Within PBE+D3(BJ), rhombohedral BiCuAsCl (space group R3m, No. 160) (P = 4 GPa) is found to have a lattice constant a of 3.782 Å, a lattice constant c of 23.56 Å, a density of 6.535 g/cm³, a mean distance to the nearest neighbour of 2.405 Å, a shortest distance from As to its first shell of neighbours of 2.308 Å and a longest distance from As to its first shell of neighbours of 2.308 Å.
Within DFT (PBEsol), trigonal Cd2Pb2S3Se (space group P3m1, No. 156) is found to have a lattice constant a of 4.251 Å, a lattice constant c of 15.35 Å, a density of 5.630 g/cm³ and a mean distance to the nearest neighbour of 2.646 Å.
orthorhombic InAgS2 (space group Fdd2, No. 43) was studied in r2SCAN meta-GGA, where its lattice constant a equals 8.332 Å, its lattice constant b equals 8.333 Å, its lattice constant c equals 11.33 Å, its density equals 4.842 g/cm³ and its mean distance to the nearest neighbour equals 2.500 Å. Experiment gives InAgS2 (chalcopyrite, I-42d) a density of 5 g/cm³ (X-ray).
orthorhombic Nb7HfC2N6 (space group Pmm2, No. 25) (P = 10 GPa) was studied in DFT (PBE), where its lattice constant a equals 4.381 Å, its lattice constant b equals 4.386 Å, its lattice constant c equals 8.910 Å, its density equals 9.088 g/cm³, its mean distance to the nearest neighbour equals 2.191 Å and its shortest distance from Hf to its first shell of neighbours equals 2.192 Å.
Within DFT-LDA, CaMn2SbBi (space group P3m1) (+1.6% uniaxial strain along [11-20]) is found to have a lattice constant a of 4.240 Å, a lattice constant c of 7.475 Å, a density of 6.788 g/cm³, a mean distance to the nearest neighbour of 2.665 Å, a shortest distance from Ca to its first shell of neighbours of 3.087 Å and a longest distance from Ca to its first shell of neighbours of 3.158 Å.
rhombohedral Nb2Si3C5 (space group R3m, No. 160) was studied in DFT (PBE), where its lattice constant a equals 3.195 Å, its lattice constant c equals 40.74 Å, its density equals 4.566 g/cm³ and its mean distance to the nearest neighbour equals 1.956 Å.
Within DFT (PBE), Li2TaNbO6 (space group R-3) (at 7.5 GPa) is found to have a lattice constant a of 5.118 Å, a lattice constant c of 13.69 Å, a density of 6.156 g/cm³, a mean distance to the nearest neighbour of 1.948 Å, a shortest distance from O to its first shell of neighbours of 1.939 Å and a longest distance from O to its first shell of neighbours of 1.983 Å.
Within r2SCAN meta-GGA, a two-dimensional (2D) nanosheet of MoSSe is found to have a lattice constant a of 6.498 Å, a lattice constant b of 11.25 Å, a mean distance to the nearest neighbour of 2.445 Å and a height between the outermost atoms of 3.380 Å.
Within r2SCAN meta-GGA, trigonal Ti3SrBa2O9 (space group P-3m1, No. 164) is found to have a lattice constant a of 5.610 Å, a lattice constant c of 6.865 Å, a density of 5.767 g/cm³ and a mean distance to the nearest neighbour of 2.144 Å.
tetragonal TlMnYO4 (space group P4/nmm, No. 129) was studied in PBE+U, where its lattice constant a equals 3.727 Å and its lattice constant c equals 14.56 Å.
WCo2Ni2Si7 (space group R3m) was studied in DFT (PBEsol), where its lattice constant a equals 3.774 Å, its lattice constant c equals 38.25 Å, its density equals 6.502 g/cm³, its mean distance to the nearest neighbour equals 2.311 Å, its shortest distance from W to its first shell of neighbours equals 2.332 Å and its longest distance from W to its first shell of neighbours equals 2.737 Å.
Within DFT (PBEsol), CsLiO (space group Cmcm) (remark: doubtful) is found to have a lattice constant a of 5.309 Å.
cubic NiCoMn2 (space group Fm-3m, No. 225) (P = 6 GPa) was studied in DFT (PBEsol), where its lattice constant a equals 5.643 Å, its density equals 8.408 g/cm³, its mean distance to the nearest neighbour equals 2.444 Å and its mean distance from the Mn site to its 8 nearest neighbours equals 2.444 Å.
Within DFT (PBE), ScNbSi2 (space group Pmc21) (-0.5% biaxial strain in the (001) plane) is found to have a lattice constant a of 3.711 Å, a lattice constant b of 5.157 Å, a lattice constant c of 6.815 Å, a density of 4.940 g/cm³, a mean distance to the nearest neighbour of 2.539 Å and a shortest distance from Si to its first shell of neighbours of 2.419 Å.
Within r2SCAN meta-GGA, monoclinic HfO2 (space group C2/m, No. 12) (under biaxial strain of +1.6% in the (100) plane) is found to have a lattice constant a of 12.95 Å, a lattice constant b of 4.013 Å, a lattice constant c of 7.073 Å, a density of 8.012 g/cm³, a mean distance to the nearest neighbour of 1.996 Å and a shortest distance from O to its first shell of neighbours of 1.917 Å. Experiment gives unstrained HfO2 (tetragonal, P42/nmc) a density of 10 g/cm³ (high-temperature form).
orthorhombic Ni8CoFe2Mn (space group Pmm2, No. 25) (under biaxial strain of +0.8% in the (010) plane) was studied in DFT (PBE), where its lattice constant a equals 3.567 Å, its lattice constant b equals 3.542 Å, its lattice constant c equals 10.72 Å, its density equals 8.523 g/cm³, its mean distance to the nearest neighbour equals 2.495 Å and its shortest distance from Co to its first shell of neighbours equals 2.472 Å.
Within DFT (PBEsol), Ti2MnCo (space group P4/mmm) is found to have a lattice constant a of 2.934 Å, a lattice constant c of 5.841 Å, a density of 6.925 g/cm³ and a mean distance to the nearest neighbour of 2.527 Å.
Within DFT (PBEsol), tetragonal Cs2BrI (space group P4/mmm, No. 123) is found to have a lattice constant a of 5.268 Å, a lattice constant c of 7.452 Å, a density of 3.795 g/cm³ and a mean distance to the nearest neighbour of 3.725 Å.
Within DFT (PBE), hexagonal NiRu3 (space group P-6m2, No. 187) (under biaxial strain of +1% in the (0001) plane) is found to have a lattice constant a of 2.724 Å, a lattice constant c of 8.332 Å, a density of 11.22 g/cm³, a mean distance to the nearest neighbour of 2.603 Å, a shortest distance from Ni to its first shell of neighbours of 2.595 Å and a longest distance from Ni to its first shell of neighbours of 2.724 Å.
Within DFT (PBEsol), tetragonal ZrTaBa2O6 (space group P4/mmm, No. 123) is found to have a lattice constant a of 4.125 Å, a lattice constant c of 8.280 Å, a density of 7.578 g/cm³, a mean distance to the nearest neighbour of 2.220 Å, a shortest distance from O to its first shell of neighbours of 2.016 Å and a longest distance from O to its first shell of neighbours of 2.124 Å.
Within PBE+D3(BJ), trigonal CdMgPI (space group P3m1, No. 156) (under biaxial strain of +1% in the (0001) plane) is found to have a lattice constant a of 4.389 Å, a lattice constant c of 7.423 Å, a density of 3.950 g/cm³, a mean distance to the nearest neighbour of 2.569 Å, a shortest distance from P to its first shell of neighbours of 2.409 Å and a longest distance from P to its first shell of neighbours of 2.535 Å.
Within DFT (PBEsol), tetragonal NbRuBa2O6 (space group P4/mmm, No. 123) (under biaxial strain of -1.5% in the (110) plane) is found to have a lattice constant a of 4.043 Å, a lattice constant c of 7.890 Å, a density of 7.274 g/cm³, a mean distance to the nearest neighbour of 2.139 Å, a shortest distance from O to its first shell of neighbours of 1.938 Å and a longest distance from O to its first shell of neighbours of 2.021 Å.
WMo (space group Cmmm) (-3% biaxial strain in the (001) plane) was studied in DFT (PBEsol), where its lattice constant a equals 3.044 Å, its lattice constant b equals 4.312 Å, its lattice constant c equals 4.561 Å, its density equals 15.52 g/cm³, its mean distance to the nearest neighbour equals 2.639 Å and its shortest distance from Mo to its first shell of neighbours equals 2.639 Å.
rhombohedral Ni3MgO4 (space group R-3m, No. 166) (under biaxial strain of -2.4% in the (11-20) plane) was studied in DFT (PBEsol), where its lattice constant a equals 5.783 Å, its lattice constant c equals 6.974 Å, its density equals 6.375 g/cm³, its mean distance to the nearest neighbour equals 2.018 Å, its shortest distance from Mg to its first shell of neighbours equals 2.018 Å and its longest distance from Mg to its first shell of neighbours equals 2.067 Å.